beta-Si3N4, P interstitial migration, path: the lowest for long-range travel along one line, charge +1 by r2SCAN meta-GGA (remark: not checked against measurements) → migration barrier Em 0.21 eV
beta-Ga2O3, N interstitial migration, path: the lowest for long-range travel along one line, charge +3 by DFT (PBEsol) (remark: not checked against measurements) → migration barrier Em 0.61 eV